RhPdZn6 (P4/mmm) was studied in r²SCAN, where its Im ε_inter at ħω = 0.5 eV equals 80, its Im ε_inter at ħω = 0.75 eV equals 29, its Im ε_inter at ħω = 1 eV equals 18, its Im ε_inter at ħω = 1.25 eV equals 8.6, its Im ε_inter at ħω = 1.5 eV equals 6.6 and its Im ε_inter at ħω = 2 eV equals 5.2.
Within r²SCAN, TiTaVIr (F-43m) is found to have an Im ε_inter at ħω = 0.5 eV of 47, an Im ε_inter at ħω = 0.75 eV of 46, an Im ε_inter at ħω = 1 eV of 37, an Im ε_inter at ħω = 1.25 eV of 30, an Im ε_inter at ħω = 1.5 eV of 33 and an Im ε_inter at ħω = 2 eV of 32.
Mg8Pd2Sn (C2/m) was studied in r²SCAN, where its Im ε_inter at ħω = 0.5 eV equals 104, its Im ε_inter at ħω = 0.75 eV equals 84, its Im ε_inter at ħω = 1 eV equals 58, its Im ε_inter at ħω = 1.25 eV equals 43, its Im ε_inter at ħω = 1.5 eV equals 35 and its Im ε_inter at ħω = 2 eV equals 18.
Within r²SCAN, GePt3Si2 (P21/m) is found to have an Im ε_inter at ħω = 0.5 eV of 67, an Im ε_inter at ħω = 0.75 eV of 40, an Im ε_inter at ħω = 1 eV of 28, an Im ε_inter at ħω = 1.25 eV of 20, an Im ε_inter at ħω = 1.5 eV of 18 and an Im ε_inter at ħω = 2 eV of 16.